Calculations on the etch step (*O)3Zr(OH) + HF(g) + H2O(g) → (*O)3ZrF + H2O(g) + H2O(g) (HF replacing OH, with H2O as the proton's relay; Zr in place of the reacting Si atom) on α-cristobalite SiO$_{2}$(101) at a single-silanol coverage of 4.9 groups/nm² (1.63 nm² cell) with HSE06-D3(BJ)//r²SCAN+rVV10 with a CCSD(T) cluster correction (remark: not checked against measurements) yield an energy of reaction for infinitely separated reactants and products of -0.49 eV, a reaction energy ΔE$_{r}$ (free reactants to adsorbed products, desorption excluded) of -1.52 eV and an energy cost of releasing both volatile products from the surface into the gas phase of 1.03 eV.
With r²SCAN+rVV10, we obtain for the reaction N-H* + Ru(C6H6)(chd) → N-Ru(chd)(C6H6·H)* (Ru(C6H6)(chd) = (benzene)(1,3-cyclohexadiene)ruthenium) on amorphous Si$_{3}$N$_{4}$ with 4.3 NH$_{2}$ and 4.3 NH per 100 Å² of surface (1.16 nm² cell) (remark: not checked against measurements; its edge-sharing tetrahedra may be unusually reactive; one patch of a glass that a learned potential made; the slab has a lower form) an annealed-surface reaction energy, separated reactants to adsorbed products of 0.60 eV.
Calculations on the reaction Mo(C6H6)(CO)3* → Mo(cyclo[CCHCHCHCHCH])(CO)3* + H* on Mo(110) precovered with 11.4 O per nm² (1.75 nm² cell) with RPBE//rev-vdW-DF2 (remark: this method puts whole depositions too far uphill; the layer rearranges into a higher form than its reference, and a lower one may exist; the layer has a lower arrangement that the search missed) yield a reaction energy E$_{rxn}$, non-interacting separate adsorbates of -0.02 eV.
Calculations on the breakup of surface-bound SiCl$_{2}$ into surface-bound SiCl and Cl fragments on (021)-oriented, Si-terminated C49 TiSi$_{2}$ (crystal axes chosen so that a < c < b) with r²SCAN+rVV10//rev-vdW-DF2 (remark: not checked against measurements) yield a reaction energy E$_{rxn}$, non-interacting separate adsorbates of -0.73 eV.
Calculations on the reaction cyclo[C(C(C)(CH2))CCC(CH2)CHCH]* → cyclo[C(CH2)CCCCHCH]* + CH2CC* on Ru(10-15) with RPBE//rev-vdW-DF2 (remark: not checked against measurements) yield a reaction energy E$_{rxn}$, non-interacting separate adsorbates of 0.29 eV.
Calculations on H transfer from adsorbed cyclo[CH$_{2}$CH$_{2}$CH$_{2}$CHCH] to the Si-terminated RhSi(011) surface (MnP type, indexed with b < a < c) to form adsorbed cyclo[CH$_{2}$CH$_{2}$CHCHCH] with r²SCAN+rVV10//rev-vdW-DF2 (remark: not checked against measurements) yield a reaction energy E$_{rxn}$, non-interacting separate adsorbates of -0.13 eV.
Calculations on the dissociation of adsorbed SiClF$_{3}$ into adsorbed SiClF$_{2}$ and F on the Co/Si-terminated CoSi(100) surface with rev-vdW-DF2 (remark: not checked against measurements) yield a reaction energy E$_{rxn}$, non-interacting separate adsorbates of -0.68 eV.
Calculations on the reaction Si-C + HF → Si-F + H-C of one molecule with one Si-C bond in amorphous SiBCN (hydrogen content 8 at.%, cell composition Si$_{28}$B$_{24}$N$_{54}$C$_{8}$H$_{10}$) (at one 1.82 Å bond picked for a low transition state, with the attacked Si bonded to 3 N and 1 C, and the leaving C to 1 B and 2 Si at angles of 106° and 133° to the bond) with PBE0-D3(BJ) on r²SCAN+rVV10 geometries (remark: the same calculation in r2SCAN+rVV10 missed its lab check on reaction energies; the glass is a bond-switching model; other bonds change too; this glass's gap and easiest reactions may be those of defects; the attacked bond doesn't fully break; counted from a lower form of the glass) yield a reaction energy relative to the gas-phase molecule and the pristine glass (negative = exothermic) of -1.37 eV.
With optB88-vdW//r²SCAN+rVV10, we obtain for the reaction HBpin → C6H12BO2* + H* (by C-H scission, with the H going to the surface's N; HBpin = pinacolborane) on bare TiN(100) (1.16 nm² cell) (remark: not checked against measurements) a reaction energy to the adsorbed products, relative to the separated reactants of -0.24 eV.
With rev-vdW-DF2, we obtain for NHNH* dissociation to NHN* + H* at the (111) surface of iridium (remark: not checked against measurements) a reaction energy E$_{rxn}$, non-interacting separate adsorbates of -0.06 eV.
With optB88-vdW//r²SCAN+rVV10, we obtain for the reaction MoCl5 → MoCl5* (between the inhibitors) at a full inhibitor layer of butylamine (bound by BuNH2 → C4H10N* + ½ H2; 6.1 per nm²), less one molecule per cell, on clean (110) surface of tungsten (1.48 nm² cell) (remark: not checked against measurements) a reaction energy to the adsorbed products, relative to the separated reactants of -2.40 eV.
Calculations on the reaction Al(hfac)(CH3)2* → Al(CH3)2* + hfac* on Rh(111) (hfac: hexafluoroacetylacetonate) with rev-vdW-DF2 (remark: this method puts whole depositions too far uphill; a bond is so stretched that an adsorbate may be little more than its pieces) yield a reaction energy E$_{rxn}$, non-interacting separate adsorbates of 0.95 eV.